The recoil ejection of Cl from the surface of monolayer of MoS2 with S replaced by Cl at 1.4 per nm² (single recoil event of 3.066 eV, outermost Cl knocked outward at 0° to the surface normal, 3 Cl-Mo bonds to the substrate, 1.40 nm² supercell at 0 K) was studied in r²SCAN molecular dynamics (remark: the fragment may still share charge with the slab where its flight was stopped), where its backward pull on the Cl atom 14.46 fs into the trajectory equals 1.37 eV/Å, its backward pull on the Cl atom 27.32 fs into the trajectory equals 1.06 eV/Å, its backward pull on the Cl atom 44.92 fs into the trajectory equals 0.86 eV/Å, its backward pull on the Cl atom 65.51 fs into the trajectory equals 0.72 eV/Å, its backward pull on the Cl atom 85.65 fs into the trajectory equals 0.44 eV/Å and its backward pull on the Cl atom 115.37 fs into the trajectory equals 0.21 eV/Å.
Within r²SCAN molecular dynamics, the recoil ejection of Cl from the surface of initially bare cubic TaN(100), then modified (N replaced by 3 Cl: 1.3 per nm²) (kick along the outward normal to the Cl atom, which has 1 Cl-Ta bond to the surface and is outermost, 0.77 nm² cell at 0 K, one trajectory after a recoil of 4.697 eV) (remark: the fragment may still share charge with the slab where its flight was stopped) is found to have a backward pull on the Cl atom 10.39 fs into the trajectory of 2.30 eV/Å, a backward pull on the Cl atom 23.03 fs into the trajectory of 1.96 eV/Å, a backward pull on the Cl atom 38.27 fs into the trajectory of 1.26 eV/Å, a backward pull on the Cl atom 55.11 fs into the trajectory of 0.70 eV/Å and a backward pull on the Cl atom 71.95 fs into the trajectory of 0.43 eV/Å.
Within r²SCAN molecular dynamics, the recoil ejection of Cl from the surface of p(2×2)-reconstructed Ge(100) slab (initially adsorbate-free, tilted dimers) with Cl added at a surface density of 3.1 nm⁻² (single recoil event of 4.041 eV, outermost Cl knocked outward at 0° to the surface normal, 1 Cl-Ge bond to the substrate, 1.28 nm² supercell at 0 K) is found to have a backward pull on the Cl atom 13.14 fs into the trajectory of 2.30 eV/Å, a backward pull on the Cl atom 25 fs into the trajectory of 1.96 eV/Å, a backward pull on the Cl atom 42.73 fs into the trajectory of 1.38 eV/Å, a backward pull on the Cl atom 65.66 fs into the trajectory of 0.65 eV/Å and a backward pull on the Cl atom 92.35 fs into the trajectory of 0.26 eV/Å.